Computed values

RuAl (space group Pm-3m), S trapped at a vacancy of Ru, S next to 7 Ru and 4 Al, one Al atom moved from its own site to a site of Ru
functional: r²SCAN
shortest sulfur-ruthenium distance: 2.28 Å
shortest sulfur-aluminum distance: 2.86 Å
S offset from the closest perfect-lattice Al position (a vacancy): 0.26 Å

S at the Σ7 STGB (boundary plane (21-30), tilt axis [0001]) in hcp Ru, substitutional at Ru site, 3.28 solute atoms/nm²
functional: r²SCAN
remark: the solute changed the boundary's structure
minimum S-Ru internuclear distance: 2.17 Å
QTAIM (Bader) atomic charge of the S solute: -0.60 e
increase in normal expansion over the pure, solute-free grain boundary: -0.13 Å